Simulation summary

1. bare TiN(100) vs. a-SiO2, σ(OH) = 4.1 nm⁻², initial uptake of HfCl4 after the inhibitor (dimethylamino)trimethylsilane (100 Pa; a full layer wherever it stays), precursor at 10 Pa: transition-state theory on rev-vdW-DF2//r2SCAN+rVV10 (no better than guessing on published processes) (remark: this method missed its lab check on sticking probabilities; first steps on ideal surfaces, not a film's selectivity; one patch of a glass that a learned potential made; the slab has a lower form; this approach missed its lab check on selectivity; uptake on SiO2 may be too high; uptake on TiN(100) may be too high) log10 of the uptake rate on TiN(100) over that on SiO2 (150 °C) 16.5, log10 of the uptake rate on TiN(100) over that on SiO2 (250 °C) 14.3